First-principles data

When P_S (3-fold site) in Bi3S4 [#166] (sublattice concentration 1/16) is calculated with DFT (LDA), the density of states N(E) averaged over approximately EF ± 0.4 eV is 0.335 states/eV per atom.
When a (11-20)-oriented SrPdSb surface [#187] (slab thickness = 6.8 Å) is calculated with DFT (r2SCAN), the E_surf is 1.0 J/m2.
We ran DFT-PBEsol on Va_Hf^{0} in ordered Hf0.5Zr0.5V2 [#216] (periodic cell with 24 atoms) and found that its density of states N(E) averaged over approximately EF ± 0.4 eV is 1.430 states/eV per atom.
When WC-type TaN is calculated with r²SCAN+rVV10, the density of states N(E) averaged over approximately EF ± 0.4 eV is 0.040 states/eV per atom.